We ran GGA-PBEsol on Ga substituting for Al (next to 3 Al, 2 Ni and 3 Pt) in PtNi3Cu2Al4 (P3m1) (1 in 16) and found that its DOS within ~0.4 eV of EF is 0.487 states/eV per atom. When a neutral vacant Ga site (VGa) (5-fold site) in Ga3ZnRh4La2 (P-4m2, tetragonal) (cell size N_atoms = 30) is calculated with r²SCAN, the DOS within ~0.4 eV of EF is 0.452 states/eV per atom. We ran r²SCAN on Ge substituting for Si (GeSi) in Al5Si (P31m, trigonal) (site fraction 1/12) and found that its DOS within ~0.4 eV of EF is 0.400 states/eV per atom. We ran GGA-PBEsol on Au substituting for Zn (AuZn) (site 4 of 5) in Zn7PtSr2 (C222, orthorhombic) (site fraction 1/21) and found that its DOS within ~0.4 eV of EF is 0.455 states/eV per atom. When a neutral Zn vacancy (next to 4 Rh, 3 Si and 4 Zn) in MgRh2Zn3Si2 (P3m1) (32-atom cell) is calculated with GGA-PBEsol, the DOS within ~0.4 eV of EF is 0.323 states/eV per atom. When V2WNbS8 (Imm2, orthorhombic) is calculated with rVV10, the DOS within ~0.4 eV of EF is 0.462 states/eV per atom, the degree of spin polarisation around EF is -19.32 % and the highest spin moment of any atom is 0.848 μB. We ran r²SCAN on Co2MoNbSi2 (Pmn21, orthorhombic) and found that its DOS within ~0.4 eV of EF is 0.569 states/eV per atom and its ΔH_mix relative to NbCoSi (Pnma) and MoCoSi (Pnma) is -5.751 meV/atom. When Zr2HfAl4C6 (R3m, rhombohedral) is calculated with OFR2, the DOS within ~0.4 eV of EF is 0.143 states/eV per atom. We ran GGA-PBEsol on Ta3Ir5 (Cmmm) and found that its DOS within ~0.4 eV of EF is 0.680 states/eV per atom. We ran GGA-PBEsol on Sn substituting for Bi (SnBi) in BiInAu (C2/m, monoclinic) (site fraction 1/8) and found that its DOS within ~0.4 eV of EF is 0.390 states/eV per atom. We ran OFR2 on ordered ScTe0.375Se0.625 (Imm2, orthorhombic) and found that its DOS within ~0.4 eV of EF is 0.613 states/eV per atom. We ran r²SCAN on a neutral Cd antisite on the Li site (CdLi) in CdLi2Ge (Fm-3m, cubic) (cell size N_atoms = 32) and found that its DOS within ~0.4 eV of EF is 0.237 states/eV per atom.